crystal	symmetry	theory	ε′(633 nm)	optical dielectric constant (imaginary part, 633 nm)
In₃Zn₃Sc₂	#187	r²SCAN	-5.7	23